compound & symmetry & system & functional & remark & result \\
\hline
Br4Fr2IP & #107 & - & PET-MAD-S 1.6 (machine-learned potential) & - & volume 40.7 Å³/atom \\
F6NiSr & #166 & (11-20)-plane biaxial strain: -3% & r2SCAN+rVV10 & - & energy relative to the unstrained cell 10.90 meV/atom; mean in-plane stress, positive in tension -5.354 GPa \\
In4Sn & #12 & (001)-plane biaxial strain: -1.5% & DFT-r2SCAN & - & lattice constant a 5.506 Å; lattice constant b 3.438 Å; lattice constant c 13.85 Å; density 7.325 g/cm³; mean distance to the nearest neighbour 3.246 Å; longest distance from In to its first shell of neighbours 3.795 Å \\
TiNiIrSn & I-4m2 & - & DFT-PBEsol & - & bulk modulus 199 GPa \\
CuMnPt8 & #83 & - & DFT-r2SCAN & not the ground state & volume 14.9 Å³/atom \\
AlCNbSc2 & #123 & - & DFT-r2SCAN & - & resistivity times mean free path, ρλ (along c) 12.52 10⁻¹⁶ Ω m² \\
MnMoV2 & #216 & - & DFT-HSE06 & - & calculated band gap 0.00 eV \\
FeTaF6 & Fm-3m & -2% uniaxial strain along [001] & TM & - & net moment 0.38 μB/atom \\